Calculated properties

Crystal  Symmetry  Case  Theory  Remark  Result
HfCo4Ag  F-43m  Rh substituting for Co, 1 in 16  r²SCAN  doubtful  net spin moment of the cell 22.53 μB
rhombohedral MgRh$_{4}$Zn$_{3}$ (11$\bar{2}$0) surface  #166  10.6 Å slab  HSE06  doubtful: it includes the strain energy of another functional's geometry  surface energy 1.78 J/m²
orthorhombic LaCuGe$_{2}$ (0 0 1) surface  #63  8.4 Å slab  r²SCAN  -  surface energy 0.99 J/m²
rhombohedral AuIn$_{4}$Sb (11$\bar{2}$0) surface  #166  9.2 Å slab  PBEsol  -  surface energy 0.51 J/m²
tetragonal Sc$_{5}$RhIn$_{4}$  #123  -  PBEsol  doubtful  net magnetic moment 0.04 μB per atom
(11-20) Al6 Co1 Cu2 Rh1 surface  P3m1, No. 156  t_film = 6.1 Å  HSE06  doubtful: it includes the strain energy of another functional's geometry  surface energy 1.61 J/m²
rhombohedral KBiTe$_{2}$  #166  -  r²SCAN  -  volume 37.2 Å³ per atom
tetragonal BaYF$_{5}$  #123  neutral vacant Ba site, simulation box of 28 atoms  mBJ  -  net spin moment of the cell 2 μB; largest spin moment on one atom 0.478 μB
monoclinic In$_{3}$Ga$_{3}$B$_{2}$As$_{8}$  #6  Al atom occupying an In lattice site (site 2 of 3), on 1 of 6 sublattice sites  r²SCAN  -  lattice constant a 6.916 Å; lattice constant b 3.934 Å; lattice constant c 13.07 Å; mean distance from the doped site to its 4 nearest neighbours 2.456 Å; change in volume per atom -1.501 %
tetragonal Y$_{6}$Cu$_{2}$Zn$_{3}$Ag  #107  -  PET-OMAD-S (machine-learned potential)  -  formation energy -0.31 eV per atom
AuSiAs  P1  neutral As vacancy, 36-atom cell  HSE06  -  calculated widest gap near the Fermi level 0.448 eV; calculated gap between filled and empty levels 0.000 eV
tetragonal MnCoZn$_{2}$ (1 0 0) surface  #139  5.5 Å slab  LDA  doubtful: it includes the strain energy of another functional's geometry  surface energy 2.51 J/m²
trigonal Au$_{4}$In$_{3}$Sn$_{2}$Sb  #156  neutral Au-on-In antisite defect (site 1 of 3), 30 atoms per supercell, pure elements as reference  PBEsol  -  formation energy 0.50 eV
CrCo$_{5}$  -  (100)-oriented slab, ~7 Å slab cut parallel to {110} of the cubic parent structure, with Mn occupying the outermost Co sites  PBEsol  doubtful  work function 3.97 eV
orthorhombic Sc$_{8}$Ru$_{6}$CoRh  #65  -  r²SCAN  -  mean distance from Rh to its 8 nearest neighbours 2.778 Å
tetragonal In$_{2}$Se$_{5}$  #87  -  PBEsol  -  formation energy -0.33 eV per atom